Calculated properties

[DFT-PBEsol] Q³ α-cristobalite SiO2(101) surface (4.9 SiOH nm⁻²), band of the Si-O stretch of OH bonded to Si (mixed with the motion of the slab's own bonds; 2 modes per cell) at the reacting site before the step O-HfCl3* + iPrOH → O-HfCl2(OiPr)* + HCl (earlier: HfCl4 binds at O-H and loses Cl as HCl), lateral cell size 1.6 nm² (remark: not checked against measurements; rough, from few k-points): in-plane IR intensity per cell (x + y) = 160 km/mol